Computed values

Compound & Symmetry & Case & Method & Remark & Top optical phonon [cm-1] \\
\hline
ordered MnIn$_{0.5}$Ga$_{0.5}$ & No. 123 & in the Ti$_2$InGa lattice & HISS & without LO-TO splitting & 217 \\
magnesium selenate & No. 82 & - & DFT-r2SCAN & without LO-TO splitting & 915 \\
Pb6S5Se & C2/m & - & DFT-r2SCAN & without LO-TO splitting & 222 \\
BeCd$_3$Se$_4$ & No. 121 & - & PET-OMAD-S (machine-learned potential) & without LO-TO splitting & 454 \\
KPd$_2$P$_2$ & No. 139 & - & BEEF-vdW & without LO-TO splitting & 268 \\
WZnAl2 & I-4m2 & at 5 GPa & DFT-HSE06 & without LO-TO splitting & 377 \\
γ-titanium aluminide & - & - & DFT-r2SCAN & without LO-TO splitting & 331 \\
CsAgO$_2$ & No. 47 & - & N12 & without LO-TO splitting & 533 \\
BaB2PbO6 & R-3 & +3% biaxial strain in the (10-10) plane, other dimensions held & DFT-r2SCAN & without LO-TO splitting & 1180 \\
KNa$_2$SbSeS$_3$ & No. 8 & - & DFT-r2SCAN & without LO-TO splitting & 379 \\
In3GaPSb3 & Pm & - & DFT-PBEsol & without LO-TO splitting & 283 \\
AlB2As3 & P3m1 & - & DFT-r2SCAN & without LO-TO splitting & 671 \\
Be5Ti & P6/mmm & - & PET-OMAD-S (machine-learned potential) & without LO-TO splitting & 763 \\
MoRh$_2$ & No. 71 & - & DFT-r2SCAN & without LO-TO splitting & 212 \\
AuCd2GaTe4 & I-42m & - & DFT-HSE06 & without LO-TO splitting & 195 \\
AlB2-type CrB2 & P6/mmm & - & DFT-HSE06 & without LO-TO splitting & 920 \\
Sr$_2$Cu & No. 225 & - & MACE-MPA-0 (machine-learned potential) & without LO-TO splitting & 119 \\
BeLiVO$_4$ & No. 82 & +2.25% (100) biaxial strain, out-of-plane dimension fixed & DFT-r2SCAN & without LO-TO splitting & 883 \\
BaSr2CaSe4 & Cmmm & -0.75% biaxial strain in the (010) plane & DFT-PBEsol & without LO-TO splitting & 203 \\
manganese aluminum & No. 123 & at a pressure of 5 GPa & rVV10 & without LO-TO splitting & 363 \\
IrNiSi$_2$ & No. 26 & - & DFT-PBEsol & without LO-TO splitting & 437 \\
Cd$_2$Hg$_2$Zn$_3$Te$_7$ & No. 160 & - & DFT-r2SCAN & without LO-TO splitting & 189 \\
Ti3IrAgIn3 & P-6 & - & DFT-PBEsol & without LO-TO splitting & 262 \\
NiGaSb & No. 166 & - & PET-OMat-S (machine-learned potential) & without LO-TO splitting & 198 \\